DFT results

r²SCAN predicts that MgGeO3 (space group R32) (-0.8% biaxial strain in the (11-20) plane) has a m_e* of 0.33 mₑ.
PBE+U predicts that SrCrI6O18 (space group R3) has a largest local spin magnetic moment μ_spin of 2.170 μ_B.
LDA predicts that ordered ZnSe0.75Te0.25 (space group P3m1) has a bulk elastic modulus of 66 GPa.
WC gives ScAlAs2 (space group P3m1) (remark: doubtful) a directionally averaged hole effective mass (harmonic mean) of 0.486 mₑ.
PBEsol gives zirconium oxide (space group Pbcn) (+4.5% shear strain between [100] and [001]) a ⟨d_NN⟩ of 2.068 angstrom, a shortest Zr–neighbor distance in the first coordination shell of 2.023 angstrom and a largest Zr–ligand distance in the first coordination shell of 2.190 angstrom.
r²SCAN gives In4P2NSb (space group R3m) a volume per atom of 25.1 Å3/atom.
HSE06 predicts that a sheet of WSe2 (+1% biaxial strain in its plane) has an ionisation energy of 5.50 eV.
r²SCAN gives AlGa2As3 (space group P3m1) a calculated direct gap E_g,dir of 1.243 eV.